First-principles data

r²SCAN+rVV10 predicts that TiBr₄ on an amorphous SiO₂ film surface with [OH] = 4.1 nm⁻² (coverage 0.69 per nm², intact) (remark: one small patch, and a learned potential made the glass; the surface is metastable, as it has a lower form) has a deformation energy of the surface of 0.04 eV, a deformation energy of the adsorbate of 0.01 eV, an interaction energy of the deformed adsorbate and surface of -0.76 eV, a nonlocal dispersion term of the adsorption energy of -0.48 eV, a zero-point energy change on adsorption of 0.01 eV and a highest harmonic wavenumber of the adsorbate of 406 cm-1.
r²SCAN+rVV10 predicts that CO on a Si(100)-(2×1) slab whose dimer atoms each carry one F (coverage 0.85 per nm², intact) (remark: at best metastable, as a reacted form is lower in r2SCAN+rVV10) has a deformation energy of the surface of 0.01 eV, a deformation energy of the adsorbate of 0.00 eV, an interaction energy of the deformed adsorbate and surface of -0.27 eV, a nonlocal dispersion term of the adsorption energy of -0.12 eV, a zero-point energy change on adsorption of 0.03 eV and a highest harmonic wavenumber of the adsorbate of 2215 cm-1.